{"formula": "NbS2", "case": "sheet", "xc": "r²SCAN+rVV10", "formation energy per atom [eV/atom]": -1.2}